According to PBEsol, HfO6Pb2Zr (No. 99) (biaxially strained by +1.6% in the (110) plane) has an energy relative to the unstrained cell of 5.559 meV/atom and a mean in-plane stress, positive in tension of 3.965 GPa.
At the CHGNet 0.3.0 (machine-learned potential) level, MnS (No. 166) (biaxially strained by +1.5% in the (10-10) plane) shows an energy relative to the unstrained cell of 2.379 meV/atom and a mean in-plane stress, positive in tension of 1.304 GPa.
According to EAM (force field), Ni2Pd (No. 15) (ε_biax = +1.6% in the (010) plane, all other strains zero) has an energy relative to the unstrained cell of 6.300 meV/atom and a mean in-plane stress, positive in tension of 4.835 GPa.
At the PBEsol level, AsMgNa (No. 129) (ε_biax = -2.25% in the (001) plane, all other strains zero) shows an energy relative to the unstrained cell of 6.517 meV/atom and a mean in-plane stress, positive in tension of -2.131 GPa.